Calculated properties

Q: What does rev-vdW-DF2 give for Ga2B2N3P (space group Pmm2)?
A: The energy of formation is 0.04 eV/atom.

Task: estimate the GGA-PBE result for Nb2O5 (space group Cmmm).
Answer: energy of formation -2.64 eV/atom
When Nb2O5 (phase not stated) is measured, the formation enthalpy is -454 kcal/mol, or -2.81 eV/atom (298 K).

Task: estimate the PET-MAD-S 1.6 (machine-learned potential) result for In2Zr3Ba3N2 (space group P-4m2).
Answer: energy of formation -0.50 eV/atom

Q: What does PET-OMAD-S (machine-learned potential) give for PbSb2Te4 (space group I-4m2)?
A: The energy of formation is -0.06 eV/atom.

Q: What does PET-OMat-S (machine-learned potential) give for InCuSi (space group I4mm) (remark: doubtful: it includes the strain energy of another functional's geometry)?
A: The energy of formation is 0.26 eV/atom.

Q: What does GGA-PBEsol give for AlNi6Mn (space group P4/mmm)?
A: The energy of formation is -0.27 eV/atom.

Task: estimate the GGA-PBEsol result for TiSrO3 (space group P4mm).
Answer: energy of formation -3.28 eV/atom
Experiment gives TiSrO3 (Pm-3m) a formation enthalpy of -1680.7 kJ/mol (298 K).

Q: What does r²SCAN give for Pb2AlTaO6 (space group P4/mmm)?
A: The energy of formation is -2.50 eV/atom.

Task: estimate the GGA-PBE result for SnHfSr2O6 (space group P4/mmm) (remark: doubtful: it includes the strain energy of another functional's geometry).
Answer: energy of formation -2.73 eV/atom

Q: What does GGA-PBE give for AlGaIn3Sb5 (space group P1) (ordered P1 structure with 47% unlike-atom pairs)?
A: The energy of formation is -0.13 eV/atom.

Q: What does r²SCAN give for CuAu-type PtNi (FM state)?
A: The energy of formation is -0.14 eV/atom.
In experiments on Pt0.5Ni0.5 (alloy, Fm-3m), the formation enthalpy is -9.264 kJ/mol (298 K, solid solution, from solid Pt and Ni).

Q: What does SevenNet-0 (machine-learned potential) give for Co2PdSi6 (space group P-3m1)?
A: The energy of formation is -0.42 eV/atom.